{"compound": "Co5Cu2", "space_group": "R-3m", "method": "DFT (r2SCAN)", "net magnetic moment [μB per atom]": 1.3}
{"compound": "Ir₂HfSc", "system": "(100) film, t_film ≈ 9 Å, surface ∥ parent {110}_cubic", "method": "DFT (LDA)", "density of states within about 0.2 eV of the Fermi level [states/eV per atom]": 0.594}
{"compound": "YZn4In", "space_group": "Cmmm", "method": "DFT (r2SCAN)", "volume [Å³ per atom]": 18}
{"compound": "tetragonal CuFe₂Zr₃", "space_group": "P4/mmm", "method": "DFT-PBEsol", "reflectance at 589 nm [%]": 57.48, "refractive index at 589 nm": 3.541, "extinction coefficient at 589 nm": 3.562, "refractive index at 193 nm": 1.042, "extinction coefficient at 193 nm": 2.522}
{"compound": "orthorhombic SrBaGe₃ (001)", "space_group": "Cmcm", "system": "t_film = 8.4 Å", "method": "DFT (r2SCAN)", "work function [eV]": 3.1}
{"compound": "La2Pt4AlGe3", "space_group": "P-4m2", "system": "neutral Pt vacancy (site 3 of 3), 30-atom cell", "method": "DFT-PBEsol", "density of states within about 0.4 eV of the Fermi level [states/eV per atom]": 0.584}
{"compound": "Ti3MoGa2", "space_group": "P4/mmm", "method": "SevenNet-0 (machine-learned potential)", "lowest optical phonon at the zone centre (negative if imaginary) [cm⁻¹]": 81.95}
{"compound": "rhombohedral Ga₅InP₆", "space_group": "R3", "system": "In-site Si, 1-in-4 replacement", "method": "DFT (LDA)", "remark": "doubtful: the result may owe much to the strain of another method's geometry", "computed widest gap near the Fermi level [eV]": 1.031}
{"compound": "cubic HgMnRb₂Cl₆ (100)", "space_group": "Fm3̄m", "system": "t_film = 14.4 Å", "method": "hybrid DFT (HSE06)", "remark": "not the ground state", "electron affinity [eV]": 5.0}
{"compound": "CdZn2O3", "space_group": "Cc", "system": "(010) surface, 5.0 Å film", "method": "hybrid DFT (HSE06)", "electron affinity [eV]": 3.7}
{"compound": "hexagonal yttrium indium oxide", "space_group": "P6₃cm", "system": "In-site Mo, 1-in-6 replacement", "method": "DFT (r2SCAN)", "remark": "doubtful: the result may have an error that comes from the set-up or the analysis", "largest spin moment on one atom [μB]": 0.555}
{"compound": "tetragonal Sr₂Ba₂S₃O", "space_group": "I4/mmm", "method": "SG4", "shear modulus (Hill average) [GPa]": 29.85, "Young's modulus (Hill average) [GPa]": 75.19, "highest zone-centre vibration of the computed cell [cm⁻¹]": 312.7, "Poisson's ratio (Hill average)": 0.259, "longitudinal speed of sound in a polycrystal [km/s]": 4.615, "transverse speed of sound in a polycrystal [km/s]": 2.631}
{"compound": "Cs2AgAuCl2Br4", "space_group": "I4/mmm", "system": "(100) surface, 3.8 Å film", "method": "DFT-PBEsol", "electron affinity [eV]": 5.0}
{"compound": "orthorhombic Fe₂CuS₃", "space_group": "Pnma", "system": "S-site As (next to 2 Cu and 2 Fe), 1-in-12 replacement", "method": "DFT (r2SCAN)", "remark": "doubtful: the run may have ended in a false, metastable or unconverged electronic or spin state", "density of states within about 0.4 eV of the Fermi level [states/eV per atom]": 0.692}
{"compound": "monoclinic Cu₃Ag", "space_group": "C2/m", "system": "Cu-site Pd (next to 4 Ag and 8 Cu), 3.7% Pd doping", "method": "DFT-PBEsol", "density of states within about 0.4 eV of the Fermi level [states/eV per atom]": 0.300}
{"compound": "Fe2Si", "space_group": "P-3m1", "system": "(11-20) surface, 5.8 Å film", "method": "MACE-MPA-0 (machine-learned potential)", "surface energy [J/m²]": 2.1}
{"compound": "LaCO3F", "space_group": "P-62m", "method": "DFT (r2SCAN)", "remark": "doubtful", "mean electron effective mass [electron masses]": 8.30}
{"compound": "rhombohedral Ti₅Zr₂N₇", "space_group": "R3̄m", "method": "MS1", "density of states within about 0.4 eV of the Fermi level [states/eV per atom]": 0.386}
{"compound": "Co4GaAl3", "space_group": "Pmmm", "system": "neutral Co vacancy (next to 4 Al and 4 Ga), 32-atom cell", "method": "optPBE-vdW", "density of states within about 0.4 eV of the Fermi level [states/eV per atom]": 0.481}
{"compound": "FeIr2Pt", "space_group": "I-4m2", "method": "BLYP", "net magnetic moment [μB per atom]": 0.8}
{"compound": "tetragonal CoFe₂", "space_group": "I4/mmm", "system": "Co-site Ni, 1-in-9 replacement", "method": "r²SCAN+rVV10", "remark": "doubtful: it includes the strain energy of another functional's geometry", "substitution energy [eV]": 0.5}
{"compound": "rhombohedral LaMg₈Sb₆", "space_group": "R3̄", "method": "DFT-PBEsol", "lowest optical phonon at the zone centre (negative if imaginary) [cm⁻¹]": 58.19}
{"compound": "tetragonal MnSr₂TeO₆ (100)", "space_group": "I4/m", "system": "t_film = 8.4 Å", "method": "DFT-PBEsol", "remark": "not the ground state", "work function [eV]": 4.7}
{"compound": "calcium titanate-type magnesium aluminum oxide", "method": "DD-RSH-CAM", "computed widest gap near the Fermi level [eV]": 9.336, "computed gap between filled and empty levels [eV]": 9.336}